Simulation summary

## 4H-silicon carbide [P63mc, #186], Mg_Si–Sc_Si pair, 4H polytype, charge +1, spin 2, on the hexagonal site of Si and the quasi-cubic site of Si, about Cs symmetry, nucleus: C with 3 Si at 1.85 to 1.86 Å and 1 Mg at 2.15 Å, 6.63 Å from the atom with the most spin
DD-PBE0 on HSE06 geometries results
remark: the ground state is unsure
isotropic ¹³C hyperfine coupling constant: 8.99 MHz
axial component b of the carbon-13 hyperfine tensor (A∥ = a + 2b): 9.02 MHz
spin density integrated over the atom's Voronoi cell: 0.399 electrons

## diamond (carbon), Ge_C–V_C pair, charge -1, spin 1/2, about C2h symmetry, nucleus: C with 4 C at 1.53 to 1.56 Å, 1.53 Å from the atom with the most spin, mean of 4 alike
PBEsol on HSE06 geometries results
remark: not a gapped ground state in this method
isotropic ¹³C hyperfine coupling constant: -4.57 MHz
axial component b of the carbon-13 hyperfine tensor (A∥ = a + 2b): 0.54 MHz
spin density integrated over the atom's Voronoi cell: 0.001 electrons